First-principles data

According to MACE-MPA-0 (machine-learned potential), PdSb2 (Pa-3) (remark: without LO-TO splitting) has a top zone-centre optical mode of 177 cm-1.

According to PBEsol, rock-salt SrSe (+1% biaxial strain parallel to (001)) (remark: without LO-TO splitting) has a top zone-centre optical mode of 141 cm-1. When unstrained SrSe (Fm-3m) is measured, the zone-centre TO phonon is 141 cm⁻¹.